DFT results

α-cristobalite SiO2(101) with 4.9 single silanols per nm², band of the Si-O stretch of OH bonded to Si (mixed with the bend of OH bonded to Si; motion of the slab's own bonds; 5 modes per cell) at the reacting site before the step O-H* + SiH3(NiPr2) → O-SiH3* + HNiPr2, 1.6 nm² cell by r²SCAN+rVV10 → mean length of the stretching bonds 1.630 Å, Cartesian force constant between the bond's two atoms (along the bond) 26.4 eV/Å², share of the named motion in the band 51 %